First-principles data

Mg3TiZn8 intermetallic in P3m1, Cd_Mg center (next to 4 Mg and 12 Zn), 1 in 9 by r²SCAN → density of states within about 0.4 eV of the Fermi level 0.467 states/eV per atom
SnSi4C2Ge3 in Cm by PBEsol → density of states within about 0.4 eV of the Fermi level 0.172 states/eV per atom
CoSn2 intermetallic in I4/mcm, Ru_Co center, 1 in 8 by HSE06 → density of states within about 0.4 eV of the Fermi level 0.313 states/eV per atom
molybdenum copper selenide (MoCu3Se4) in P-43m by HSEsol → density of states within about 0.4 eV of the Fermi level 0.588 states/eV per atom
In2TeSe in R-3m by HSEsol → density of states within about 0.4 eV of the Fermi level 0.424 states/eV per atom
La6NSe3S2 in C2/m, V_La^× center (site 1 of 2), 36-atom cell by r²SCAN → density of states within about 0.4 eV of the Fermi level 0.413 states/eV per atom
Ti6BSb2 in P-62m by r2SCAN+D3(BJ)-ATM+SOC → density of states within about 0.4 eV of the Fermi level 0.568 states/eV per atom
Pd3Ag2Sn intermetallic in P2/m, Pt_Pd center (next to 6 Ag, 4 Pd and 2 Sn), 1 in 12 by r²SCAN → density of states within about 0.4 eV of the Fermi level 0.312 states/eV per atom
IrSn intermetallic in P-3m1, Cd_Ir center, 1 in 18 by HSE06 → density of states within about 0.4 eV of the Fermi level 0.284 states/eV per atom
scandium tin germanide (ScSn2Ge) in Cmcm by r²SCAN → density of states within about 0.4 eV of the Fermi level 0.362 states/eV per atom
Y2Cu3Zn4Al intermetallic in P-4m2, Pb_Al center, 1 in 4 by HSE06 → density of states within about 0.4 eV of the Fermi level 0.444 states/eV per atom
Y4TeSe2 in R-3m, Se_i^× center, 28-atom cell by r2SCAN+SOC → density of states within about 0.4 eV of the Fermi level 0.464 states/eV per atom
Mo2AsP in P-6m2, W_Mo center, 1 in 18 by v2-sregTM → density of states within about 0.4 eV of the Fermi level 0.444 states/eV per atom
MgY2Ni intermetallic in P4/mmm, Al_Ni center, 12.5% Al by HSE06 → density of states within about 0.4 eV of the Fermi level 0.559 states/eV per atom
PdNb2S2Se4 in C2/m, O_i^× center, 27-atom cell by PBEsol → density of states within about 0.4 eV of the Fermi level 0.206 states/eV per atom
ZrTe3 in P21/m by optB86b-vdW → density of states within about 0.4 eV of the Fermi level 0.310 states/eV per atom
Mg5In intermetallic in C2/m, Ca_Mg center (site 3 of 3), 1 in 45 by HSE06 (remark: doubtful) → density of states within about 0.4 eV of the Fermi level 0.347 states/eV per atom
vanadium nickel phosphide (VNiP) in P-62m, Ag_Ni center, 1 in 9 by PBEsol (remark: doubtful: the average over energy may be far from the value at the Fermi level itself, and can even change the other way) → density of states within about 0.4 eV of the Fermi level 0.927 states/eV per atom
molybdenum arsenide (MoAs2) in C2/m, Ca_Mo center, 1 in 12 by MS0 → density of states within about 0.4 eV of the Fermi level 0.364 states/eV per atom
NiAs-type NiPo by AM05 → density of states within about 0.4 eV of the Fermi level 0.656 states/eV per atom
Mo4C3Si in Pmm2, B substituting for C (site 2 of 3), 16.7% B by r²SCAN → density of states within about 0.4 eV of the Fermi level 0.417 states/eV per atom
ε-Fe3C by r²SCAN → density of states within about 0.4 eV of the Fermi level 0.641 states/eV per atom, spin polarisation near the Fermi level -51.07 %, largest spin moment on one atom 2.410 μB
Ti2InN MAX phase by N12 → density of states within about 0.4 eV of the Fermi level 0.581 states/eV per atom
Co2HfSi2 in I4/mmm, Ir substituting for Hf, 20% Ir by LDA → density of states within about 0.4 eV of the Fermi level 0.584 states/eV per atom
copper platinum antimonide (CuPtSb) in F-43m by optB86b-vdW → density of states within about 0.4 eV of the Fermi level 0.491 states/eV per atom
Nb4GaC2P in P-6m2, V_P^× center, 32-atom cell by r²SCAN → density of states within about 0.4 eV of the Fermi level 0.408 states/eV per atom
Zr3GeSi in C2/m, neutral Zr vacancy (next to 2 Ge and 4 Si), 30-atom cell by SOGGA11 → density of states within about 0.4 eV of the Fermi level 0.729 states/eV per atom
calcium lanthanum palladium germanide (CaLaPd4Ge2) in P-6m2, Sn_Ge center, 1 in 8 by r²SCAN → density of states within about 0.4 eV of the Fermi level 0.538 states/eV per atom
Ru5Pt intermetallic in P-62m by PBEsol → density of states within about 0.4 eV of the Fermi level 0.920 states/eV per atom
NbPd6Cu intermetallic in P4/mmm, Co_Cu center, 1 in 4 by PBEsol → density of states within about 0.4 eV of the Fermi level 0.790 states/eV per atom, spin polarisation near the Fermi level -14.95 %, net spin moment of the cell 3.201 μB, largest spin moment on one atom 2.190 μB
Mg2Au4CuSn in R-3m, neutral Au vacancy (14-fold site), 32-atom cell by HSE06 → density of states within about 0.4 eV of the Fermi level 0.245 states/eV per atom
Mo4InGeC2 in P-6m2 by PBEsol → density of states within about 0.4 eV of the Fermi level 0.577 states/eV per atom